Computed values

According to r²SCAN+rVV10 and r²SCAN, HgGa2Se2 (space group R-3m) has a Fröhlich electron-phonon coupling parameter for holes of 0.467, an E_bind of the hole polaron of 14 meV, a polaron mass for holes of 0.37 m_0 and an average longitudinal optical (LO) phonon energy of 29 meV. According to r²SCAN+rVV10 and r²SCAN, C14H8N2O6U (space group P-1) has a Fröhlich electron-phonon coupling parameter for holes of 4.05 and an average longitudinal optical (LO) phonon energy of 55 meV.